Calculated properties

BaMnRuP2 (space group I-4m2) by rMS-RPBEl => electronic DOS in a window of about ±0.2 eV centered on the Fermi energy 0.464 states/eV per atom, spin polarisation near the Fermi level -35.52 %, highest spin moment of any atom 2.417 μ_B
Y2NiN2 (space group I4/mmm) by HSE06 => electronic DOS in a window of about ±0.2 eV centered on the Fermi energy 0.031 states/eV per atom
PdCuZnAl, thin film exposing the (110) face, thickness ≈ 11 Å by optB86b-vdW => electronic DOS in a window of about ±0.2 eV centered on the Fermi energy 0.322 states/eV per atom
BaGa3 (space group P63/mmc) by r2SCAN+D3(BJ) => electronic DOS in a window of about ±0.2 eV centered on the Fermi energy 0.571 states/eV per atom
CrAl2 (space group I41/amd), (0 0 1)-oriented surface, 11.5 Å slab by HISS => electronic DOS in a window of about ±0.2 eV centered on the Fermi energy 0.286 states/eV per atom, spin polarisation near the Fermi level -40.49 %, highest spin moment of any atom 3.924 μ_B
Ru2CuAl3, (010) film, about 12 Å thick ({110} on the underlying cubic axes), with Ir for the outermost Ru by rMS-RPBEl => electronic DOS in a window of about ±0.2 eV centered on the Fermi energy 0.357 states/eV per atom
YScIr (space group Pnma), (001) surface, 8.6 Å film by HSEsol => electronic DOS in a window of about ±0.2 eV centered on the Fermi energy 0.746 states/eV per atom
Mg8Ag2In (space group Imm2), (0 1 0)-oriented surface, 14.2 Å slab by HISS (remark: doubtful) => electronic DOS in a window of about ±0.2 eV centered on the Fermi energy 0.360 states/eV per atom
ScSnTe (space group P4/nmm) by MGGAC => electronic DOS in a window of about ±0.2 eV centered on the Fermi energy 0.406 states/eV per atom
TaNb6Ru7 (space group C2/m), (100) surface, 9.2 Å film by BEEF-vdW => electronic DOS in a window of about ±0.2 eV centered on the Fermi energy 0.919 states/eV per atom
Pd7Ni5 (space group C2/m), (1 0 0)-oriented surface, 10.9 Å slab by r²SCAN => electronic DOS in a window of about ±0.2 eV centered on the Fermi energy 0.807 states/eV per atom, spin polarisation near the Fermi level -55.63 %, highest spin moment of any atom 1.131 μ_B
LaScPt2Ge2 (space group P-3m1), (10-10) surface, 11.3 Å film by PBEsol => electronic DOS in a window of about ±0.2 eV centered on the Fermi energy 0.639 states/eV per atom
PdAuAl4 (space group P4/mmm), (101) surface, 3.4 Å film by HSE06 (remark: doubtful) => electronic DOS in a window of about ±0.2 eV centered on the Fermi energy 0.329 states/eV per atom
VIr3 (space group Pm-3m) by HSE06 => electronic DOS in a window of about ±0.2 eV centered on the Fermi energy 0.324 states/eV per atom, average band velocity magnitude at E_F 6.983 10⁵ m/s
Nb2Co2In (space group P4/mbm), (1 0 1)-oriented surface, 8.4 Å slab by MS-B86bl => electronic DOS in a window of about ±0.2 eV centered on the Fermi energy 0.817 states/eV per atom
Y3PtPd2In3 (space group P-62m) by vdW-DF => electronic DOS in a window of about ±0.2 eV centered on the Fermi energy 0.766 states/eV per atom
SrAu2AgZn2 (space group P-3m1), (11-20)-oriented surface, 6.7 Å slab by LDA (remark: doubtful) => electronic DOS in a window of about ±0.2 eV centered on the Fermi energy 0.244 states/eV per atom
Au3Cu (space group Pm-3m), (3 1 1)-oriented surface, 7.2 Å slab by WC => electronic DOS in a window of about ±0.2 eV centered on the Fermi energy 0.264 states/eV per atom
Ca2Cu2Si (space group C2/c) by r2SCAN+D3(BJ) => electronic DOS in a window of about ±0.2 eV centered on the Fermi energy 0.302 states/eV per atom
Ta2AuAl (space group I4/mmm), (1 0 0)-oriented surface, 3.9 Å slab by PBEsol => electronic DOS in a window of about ±0.2 eV centered on the Fermi energy 1.090 states/eV per atom
SrCaAuAg (space group F-43m) by r²SCAN => electronic DOS in a window of about ±0.2 eV centered on the Fermi energy 0.682 states/eV per atom, average band velocity magnitude at E_F 6.426 10⁵ m/s, Voigt–Reuss–Hill shear modulus 16.06 GPa, Young's modulus E in the Hill approximation 42.74 GPa, elastic stiffness constant C11 64.30 GPa, elastic stiffness constant C12 30.94 GPa
PtPd2Ag6 (space group C2/m), (1 0 0)-oriented surface, 12.7 Å slab by HSE06 => electronic DOS in a window of about ±0.2 eV centered on the Fermi energy 0.224 states/eV per atom
Ti3W (space group Cmcm) by WC => electronic DOS in a window of about ±0.2 eV centered on the Fermi energy 1.556 states/eV per atom
Y3CuAl5, thin film exposing the (10-10) face, ~12 Å thick, indexed on the ordered crystal's axes, outermost Y replaced by La by PBEsol => electronic DOS in a window of about ±0.2 eV centered on the Fermi energy 0.603 states/eV per atom